First-principles data

Crystal & Case & Method & Remark & Result \\
\hline
an N vacancy near the interface of Si3N4 on Si(111) & 3.6 Å into the amorphous Si3N4 from interface 2, at a site bonded to 3 Si & r2SCAN & one site in one model; a metastable level in HSE06; the glass itself may hold the carrier; the carrier is trapped on other atoms nearby; not converged with the cell's size; the same calculation in HSE06 missed its lab check & (0/-1) charge transition level above the Si VBM 0.68 eV \\
SiO$_2$ on Si(001), model 2 & Si dangling bond (backed by three Si, a centre of the Pb family) near the interface, d$_{int}$ = 1.3 Å (in Si, from interface #2) & HSE06 & one site in one model; one charge is only metastable; this method failed its lab check & (+1/0) charge transition level above the Si VBM -0.18 eV; distance of the (+1/0) trap level below E$_C$ of Si 1.31 eV; thermodynamic transition level ε(+1/0) relative to the valence band maximum of amorphous SiO$_2$ 3.55 eV; E$_c$ − E(+1/0), amorphous SiO$_2$ 3.92 eV \\
interstitial H near the interface of HfO2/SiO2 on Si(110) & 2.7 Å into the amorphous SiO2 from interface 3, the second interface of SiO2 with HfO2, bonded to 1 O at charge +1, bonded to 2 Hf at charge -1 & HSE06 & one site in one model; one charge is only metastable; its depth differs with its charge; this method missed its lab check & (0/-1) charge transition level above the Si VBM -1.50 eV; distance of the (0/-1) trap level below E$_C$ of Si 2.63 eV; thermodynamic transition level ε(0/-1) relative to the valence band maximum of amorphous HfO$_2$ 1.09 eV; E$_c$ − E(0/-1), amorphous HfO$_2$ 4.47 eV; thermodynamic transition level ε(0/-1) relative to the valence band maximum of amorphous SiO$_2$ 1.92 eV; E$_c$ − E(0/-1), amorphous SiO$_2$ 5.56 eV \\
interstitial H near the interfaces of the Si(001)/SiO$_2$/Hf$_{0.5}$Zr$_{0.5}$O$_2$ stack & 0.3 Å into the amorphous SiO2 from interface 4, the lower (001) face of Si against SiO2, bonded to 1 O at charge +1, bonded to 1 Si at charge -1 & HSE06 & one site in one model; one charge is only metastable; this method missed its lab check & (+1/0) charge transition level above the Si VBM 1.28 eV; distance of the (+1/0) trap level below E$_C$ of Si -0.16 eV; thermodynamic transition level ε(+1/0) relative to the valence band maximum of amorphous Hf$_{0.5}$Zr$_{0.5}$O$_2$ 4.57 eV; E$_c$ − E(+1/0), amorphous Hf$_{0.5}$Zr$_{0.5}$O$_2$ 0.74 eV; thermodynamic transition level ε(+1/0) relative to the valence band maximum of amorphous SiO$_2$ 5.06 eV; E$_c$ − E(+1/0), amorphous SiO$_2$ 2.41 eV \\